We ran r2SCAN+rVV10 on bis(cyclopentadienyl)dimethylhafnium adsorbed on a full inhibitor layer of aniline (bound by aniline → C6H6N* + ½ H2; 2.7 per nm²), less one molecule per cell, on bare tungsten(110) (1.48 nm² cell) and found that its minimum interatomic distance between C of the adsorbed molecule and H of the inhibitor layer is 2.26 Å, its precursor Hf height above the top non-hydrogen atom of the undisturbed layer is 2.9 Å and its adsorbate net charge from Bader analysis is -0.07 e.